Computed values

* Ru(0001), with a quarter layer of O in hcp hollows (2×2), surface Ru atom (bonded to 9 Ru, and to N of the adsorbate; 1.1 Å below the adsorbate-free surface's top heavy atom) beside the adsorbed product of the step SiMe3(NMe2) → SiMe3* + NMe2*, coverage 0.99 per nm²: RPBE ΔSCF on r2SCAN+rVV10 geometries (remark: its lab check passed, but had no case like this; the product may have lower forms) core-level Ru 3d5/2 binding energy (from the Fermi level, calibrated to one measured line) 279.91 eV, core-level Ru 3d5/2 binding-energy shift (relative to the substrate's own line) -0.09 eV
* bare RuAl(110) surface, surface Ru atom (bonded to 6 Al and 4 Ru, and to 2 C of the adsorbate; 0.2 Å above the adsorbate-free surface's top heavy atom; one of 2 alike) beside intact adsorbed hexafluorobutadiene, coverage 1.00 per nm²: r2SCAN ΔSCF on r2SCAN+rVV10 geometries (remark: its lab check passed, but had no case like this; its calibration, in a metal, may not carry over; at best metastable, as a reacted form is lower) core-level Ru 3d5/2 binding energy (from the Fermi level, calibrated to one measured line) 279.12 eV